| compound | space group | theory | result |
|---|---|---|---|
| triclinic SbPO2F6 | P-1, No. 2 | r2SCAN | r2SCAN high-frequency relative permittivity 2.10 |
| orthorhombic Ho2CuSi3 | Fmmm, No. 69 | r2SCAN | formation energy of the most stable exchange antisite pair 0.40 eV |